Simulation summary

fluorite CdF2, -4.5% uniaxial deformation along [110] / vdW-DF-C09 (remark: doubtful) / m_h* (harmonic average over directions) 2.829 mₑ
ordered Hf0.4Zr0.6O2 [#12], +3% [001]/[010] shear strain / PBEsol (remark: doubtful) / m_h* (harmonic average over directions) 0.705 mₑ
LiAgCl2 [#123] / rev-vdW-DF2 / m_h* (harmonic average over directions) 0.624 mₑ
Sn3CdO4 [#99] / rVV10 / m_h* (harmonic average over directions) 0.930 mₑ
Li6NbAsO8 [P2], +2% uniaxial strain along [010] / vdW-DF-C09 / m_h* (harmonic average over directions) 1.881 mₑ / strain-induced change in total energy 1.612 meV per atom / applied uniaxial stress (σ > 0 for tension) 2.798 GPa
CdSnMgO3 [P4mm], at 2 GPa / PBE+D3(BJ) / m_h* (harmonic average over directions) 0.650 mₑ
ordered Mg0.25Cd0.375Hg0.375S [#16] / PBE / m_h* (harmonic average over directions) 0.299 mₑ
ZrPtS4 [P2/m], +2% uniaxial strain along [010], other dimensions held / PBE+D3(BJ) / m_h* (harmonic average over directions) 0.532 mₑ / strain-induced change in total energy 3.857 meV per atom / applied uniaxial stress (σ > 0 for tension) 3.207 GPa